SnS2 (P-3m1), 1T, (0001)[-1100] shear deformation, relaxed-stress conditions for all other components by r2SCAN+rVV10 (remark: the indices depend on the axes' setting, which may be turned 180° about c from the usual one) => length of the most stretched Sn–S bond at 12.2% shear strain 2.579 Å, length of the most stretched Sn–S bond at 14% shear strain 2.579 Å, length of the most stretched Sn–S bond at 17.5% shear strain 2.577 Å